Simulation summary

r²SCAN run on La2NiPdGe2 (lanthanum nickel palladium germanide) (P-6m2) finished: absorption of a small sphere in water (400 to 700 nm) = 23 μm²/μm³, absorption of a small sphere in water (700 to 1350 nm) = 5.7 μm²/μm³
r2SCAN+U shifted to the HSE06 gap run on SrCo6O11 (strontium cobalt oxide) (P6_3/mmc) finished: refractive index at long wavelengths = 3.12, electronic permittivity = 9.76, refractive index at 589 nm = 3.82, birefringence at long wavelengths = 0.137, birefringence at 589 nm = 0.028, onset of direct absorption at 1 per μm = 1.31 eV
r2SCAN+rVV10 run on C6H4O4N2·2H2O (P-1) finished: electrons per atom (filled shells, C 2p) = 2.3, band centre from the valence band top (filled shells, C 2p) = -5.35 eV, electrons per atom (filled shells, H 1s) = 0.5, band centre from the valence band top (filled shells, H 1s) = -6.53 eV, electrons per atom (filled shells, O 2p) = 4.8, band centre from the valence band top (filled shells, O 2p) = -3.44 eV
r2SCAN+U run on Ra4LuMn3O12 (radium lutetium manganese oxide) (R-3m) finished: electrons per atom (filled shells, O 2p) = 5.1, band centre from the Fermi level (filled shells, O 2p) = -2.00 eV